ωB97X-D3(BJ) gives gaseous AlClI⁺ (singlet, cation of: chloroiodoaluminium) a d(Al–Cl) of 2.001 Å, a d(Al–I) of 2.330 Å and a Cl–Al–I valence angle of 180 degrees.

HSE06//r2SCAN+rVV10 predicts that the reaction HF(g) → HF(surface, split or whole) on hydroxylated MgO(111) surface (13.1 bridging OH per nm²) after adsorption of 6.6 HF per nm² (0.92 nm² supercell) (remark: not checked against measurements; a rebuilt layer, which a real surface needn't reach) has an average ΔE of reaction over the coverage range from zero to the present coverage of -1.37 eV and an average reaction energy from 4.4 per nm² to this coverage of -1.28 eV.

rev-vdW-DF2 gives Ti(NH)I(a) → TiI(a) + NH(a), TiN(100), N/Ti termination a TS Ti···N distance (bond cleavage) of 4.31 Å, a ν‡ (magnitude of the imaginary frequency, fixed slab) of 17 1/cm, a net Bader charge on the adsorbate in the activated complex of -0.53 e and a zero-point energy contribution to the forward activation barrier of -0.01 eV.

HISS predicts that a single vacancy in cubic carbon (C) [Fd-3m] (total magnetization (μB): 0 for q = 0, 1 for q = -1, metastable minimum for q = -1) (remark: the spin is unsure; may be a broken-symmetry spin state; such values missed their lab check) has a Franck–Condon energy EFC in final charge state 0, from the ground-state geometry of initial charge state -1 of 0.13 eV, a HR factor, q = 0, starting at the q = -1 geometry of 1.6, an effective phonon energy at charge 0, 0/-1 configuration coordinate of 84 meV, a Franck–Condon energy EFC in final charge state -1, from the ground-state geometry of initial charge state 0 of 0.12 eV, a HR factor, q = -1, starting at the q = 0 geometry of 1.5 and an effective phonon energy at charge -1, 0/-1 configuration coordinate of 81 meV.

r2SCAN-D4//PBE0-D3(BJ) predicts that gaseous Ni(dmae)2 (dmae: 2-dimethylaminoethoxo) (remark: a ground state's spin is unsure) has an energy of the triplet relative to the singlet of 20.8 kJ/mol.

TASK on r2SCAN geometries predicts that β-phase Ga2O3 (C2/m) doped on Ga sites to Zr/(Zr + Ga) = 1.67 at.% (6.3×10²⁰ Zr atoms/cm³) (neutral dopants periodically arranged on sites with 6-fold oxygen coordination, undoped lattice constants from r2SCAN, SOC omitted) (remark: not checked against measurements) has an EF relative to the CB edge of 0.762 eV.

r2SCAN+rVV10 gives HF on the pristine bixbyite In2O3 (111) surface (coverage 0.56 per nm², reacted: split into F (on In) and H (on O), 1 F-H bond opened) (remark: not checked against measurements; other products may be lower) an E_ads for reactive adsorption from the gas phase (negative if exothermic) of -2.17 eV.

r2SCAN+rVV10 gives the reaction O-H* + HfI4 → O-HfI3* + HI at a full inhibitor layer of trimethoxy(propyl)silane (bound by Si(nPr)(OMe)3 + H* → SiC5H13O2* + CH4O; 2.8 per nm²) on a-SiO2 (4.1 OH/nm²) (surface cell area 1.45 nm²) (remark: one patch of a glass that a learned potential made; the slab has a lower form) a Bader net atomic charge of the reacting O at the saddle point of -1.50 e, a Bader net atomic charge of the reacting H at the saddle point of 0.04 e, a Bader net atomic charge of the reacting Hf at the saddle point of 2.35 e and a Bader net atomic charge of the reacting I at the saddle point of 0.01 e.

HSE06 on r2SCAN geometries predicts that an O atom (bonded to 3 Ga; to 1 In and 2 Ga without the defect; 3.06 Å from the defect) at an O vacancy (charge 0; the missing O was bonded to 1 In and 2 Ga; nearest metals Ga at 1.6 Å, Ga at 1.8 Å, In at 2.2 Å, Ga at 3.2 Å and Ga at 3.5 Å) in amorphous In-Ga-O with In:Ga = 1:2 (remark: such values missed their lab check; a learned potential made the glass) has a ¹⁷O QCC (C_Q) of 5.68 MHz.

DFT-HSE06 gives model 2 of the a-SiO2/a-InGaZnO4 interface with a nearby oxygen vacancy (distance from interface 2 into the amorphous SiO2: 1.8 Å) (remark: one site in one model; shallow levels aren't counted) a most stable charge state over the full EF range of the a-InGaZnO4 bandgap of 2 e.

LDA on r2SCAN+rVV10 geometries predicts that the 180° domain wall on (100) in tetragonal PbTiO3 (at -1% biaxial strain across the polar axis) (remark: not checked against measurements; may not be converged with the cell's length) has a Peierls energy barrier for one-step translation of the whole domain wall of 280.9 mJ/m².

LAK on r2SCAN geometries predicts that an O atom (bonded to 3 In and 1 Zn; 2.85 Å from the defect) at an O vacancy holding one H (charge -1; as H on metal; the missing O was bonded to 1 In and 2 Ga; nearest metals Ga at 2.0 Å, In at 2.1 Å, Ga at 2.2 Å, Ga at 2.6 Å and Ga at 3.4 Å) in amorphous oxide with a metal composition of In:Ga:Zn = 2:3:1 (remark: such values missed their lab check; a learned potential made the glass; it may ionize in a larger cell; metals trap two of the electrons, and in HSE06 such forms are almost never as stable as charge +1) has a ¹⁷O QCC (C_Q) of -1.12 MHz.

RPBE gives clean c-TaN(100) substrate, distorted, after OH adsorption (molecular adsorption, coverage 0.65 nm⁻²) (remark: the same calculation in r2SCAN+rVV10 missed its lab check; the thin slab distorts; the surface is metastable, as it has a lower form) an adsorption energy (negative if bound) of -4.14 eV.

harmonic transition-state theory on rev-vdW-DF2 gives the reaction CCCHCHCHCHCHO* + O* → CCCHCHCHCHCO* + OH* on Cu(111) (remark: this method missed its lab check on barriers) a log10(kf/s⁻¹) at 200 °C, per site at unit coverages of 1.8, a log10(kf/s⁻¹) at 300 °C, per site at unit coverages of 3.9, a log10(kf/s⁻¹) at 400 °C, per site at unit coverages of 5.3 and a log10 of the site-normalized backward rate constant in s⁻¹ at unit coverages, 300 °C of 2.8.

DFT-r2SCAN gives a C dangling bond (backed by three Si, a C adatom over a second-layer C) near the interface of SiO2 on the polar faces of 4H-SiC (0.5 Å into the amorphous SiO2 from interface 1, the Si face, (0001), of 4H-SiC against SiO2, total charge 0, reaction: C• + H2 → C-H + H) (remark: one path at one site in one model; the released atom ends up bonded, not free; only H's modes are counted; the same calculation in HSE06 missed its lab check) a ZPE correction to Ea,fwd with ordinary hydrogen (protium) of -0.089 eV, a ΔE_ZPE‡ (forward, D) of -0.063 eV, a ΔE_ZPE,rev (H) of -0.230 eV, a ZPE(transition state) − ZPE(final state) for deuterium of -0.163 eV, a ZPE correction to ΔE_rxn with ordinary hydrogen (protium) of 0.141 eV and a zero-point energy contribution to ΔE of reaction, with deuterium of 0.100 eV.

DFT-PBEsol gives Ni at the Σ3 (111)[1-10] symmetric tilt grain boundary in bcc Mo (one solute atom per 0.69 nm²) (remark: only its sign in r2SCAN was checked against measurements) a change in ideal work of separation per segregant atom, Rice-Wang thermodynamic model, segregant remaining at its as-fractured site (negative if embrittling) of 0.35 eV.

ωB97M-V/C-PCM//B3LYP-D4 gives H2SO4-mediated hydrolytic B-O cleavage of B(OH)2-OSi(OH)3 (a cluster representing borosilicate glass) in water (3 additional explicit water molecules, 1 M preassociated etchant, associative pathway) (remark: this method missed its lab check; the change with temperature is unreliable) a base-10 logarithm of the per-bond Eyring rate in s⁻¹ at 80 °C and a pre-associated etchant concentration of 1 mol L⁻¹ of 1.5 and a base-10 logarithm of the per-bond Eyring rate in s⁻¹ at 160 °C and a pre-associated etchant concentration of 1 mol L⁻¹ of 1.6.

r2SCAN on HSE06 geometries predicts that Sb on N's site in β-Si3N4 [P63/m] (charge +1, spin 1/2, on the N site with 3 Si at a mean 1.74 Å, about Cs symmetry, nucleus: N with 3 Si at 1.72 to 1.76 Å, 2.87 Å from the atom with the most spin, mean of 2 alike) (remark: this charge is never the stable one) has a ¹⁴N quadrupole coupling constant e²qQ/h of -2.42 MHz and a local spin population from Voronoi analysis of 0.055 electrons.

HSE06 on r2SCAN geometries predicts that N_Si at a Lomer edge dislocation in cubic elemental silicon (Si) [Fd-3m] (Burgers vector 1/2⟨110⟩, line along ⟨110⟩, glide plane (001), core structure: 5/7 ring, one defect per 15.4 Å of line) (remark: the same calculation in r2SCAN missed its lab check; the crystal between the cell's cores is strongly sheared) has a defect–dislocation binding energy at EF = EV + 0.23 eV, positive for attraction of 2.57 eV and a defect–dislocation binding energy at EF = EV + 0.93 eV, positive for attraction of 2.08 eV.

PBE0-D3(BJ)//ωB97X-D3(BJ) gives the unimolecular gas-phase decomposition of RuH2(CO)2 to RuH2(CO) + CO (remark: not checked against measurements) a bond dissociation energy (BDE) at 0 K of 1.82 eV.

ωB97X-D3(BJ) gives the gas-phase reaction Si(CH3)3(OCH3) + Si(NH2)(OSiH3)3 → Si(CH3)3(NH2) + Si(OCH3)(OSiH3)3 (second reactant: a molecular model of an amino group on oxide; surface modeled: silicon oxynitride) a length of the newly formed Si–N bond in the first product of 1.73 Å, a Mayer bond order of the first product's new silicon–nitrogen bond of 1.15, a Si Hirshfeld charge (first product) of 0.41 e, a Si-O distance (new bond, second product) of 1.62 Å, a MBO of the newly formed Si–O bond in product 2 of 1.24 and a q_Hirshfeld(Si) at the reaction site in the second product of 0.60 e.

transition-state theory on HSE06-D3(BJ)//r2SCAN+rVV10 predicts that MoO2Cl2 adsorbed on a full inhibitor layer of (dimethylamino)trimethylsilane (bound by SiMe3(NMe2) + H* → SiC3H9* + C2H7N; 2.5 per nm²), less one molecule per cell, on a-HfO2 (6.7 OH/nm²) (1.19 nm² supercell, gas pressure 10 Pa) (remark: not checked against measurements; one patch of a glass that a learned potential made; with estimated vibrations) has a common logarithm of the fraction of sites occupied by the intact molecule at equilibrium at 400 °C, disregarding reactions of -1.6.

rev-vdW-DF2 predicts that Rh in place of one Ir atom in the top plane of the Ir(111) surface has a height of Rh relative to the top atomic plane of the clean surface of 0.02 Å, a shift of Rh from its lattice site of 0.02 Å, a nearest Rh–Ir separation of 2.70 Å, a q_Bader(Rh) of 0.06 e and a largest shift in a host atom's position of 0.02 Å.

r2SCAN+rVV10//rev-vdW-DF2 predicts that the reaction SiHCl3* → SiCl3* + H* on Ni/Si-terminated NiSi(111) (remark: the same calculation in rev-vdW-DF2 missed its lab check) has an activation energy (Ea) relative to the adsorbed reactant state of 0.28 eV and a transition-state energy referenced to the vapour-phase reactant of -0.15 eV.